Computed values

At the HSE06 ΔSCF on r2SCAN+rVV10 geometries level, a surface Hf atom (bonded to 6 O, and to Cl of the adsorbate; 1.9 Å below the adsorbate-free surface's top heavy atom; one of 2 alike) beside reacted Si2Cl6 (split into Cl4Si2 (on O) and 2 × Cl (on Hf)) on hydroxylated monoclinic HfO2(-111), with 2.3 terminal OH, 2.3 bridging OH and 2.3 H2O per nm² (coverage 0.76 per nm²) (remark: its lab check passed, but had no case like this; its calibration, in a metal, may not carry over; other products may be lower; less sure for a transition metal in a compound) shows a core-level Hf 4f7/2 binding energy (from the vacuum level of the adsorbate-free surface, calibrated to one measured line) of 20.92 eV.